[r²SCAN] CrAlB (space group Cmcm): theoretical bandgap = 0.00 eV
[r²SCAN] 24R-SiC (space group R3m): net spin moment = 0.00 Bohr magnetons per atom